Computed values

| formula | symmetry | case | theory | computed band gap [eV] | measured |
|---|---|---|---|---|---|
| ordered W<sub>0.5</sub>Mo<sub>0.5</sub>Si<sub>2</sub>(100) | Cmmm, #65 | 9.1 Å thin film | DFT (PBE) | 0.00 | - |
| Sn5Si3 | P-43m | - | HSE06 hybrid DFT | 0.24 | - |
| FeRu | C2/m, #12 | - | vdW-DF-cx | 0.00 | - |
| SiC(11-20) | R-3m, #166 | 7.7 Å thin film | DFT (PBE) | 0.00 | bulk SiC (6H, P63mc): band gap 3.03 eV (300 K) |
| SiO2 | Pna21 | - | PW91 | 5.72 | SiO2 (phase not stated): band gap 9.0 eV (300 K) |
| rock-salt LaSb | Fm-3m | (001) surface, 19.4 Å film | DFT (PBEsol) | 0.00 | bulk LaSb (NaCl type, Fm-3m): band gap 0 eV (a metal, no gap) |
| Si3C2Ge | P21 | - | optB88-vdW | 0.00 | - |
| CdSiBi<sub>2</sub>(110) | I-42d, #122 | 11.5 Å thin film | r²SCAN+D4 | 0.27 | - |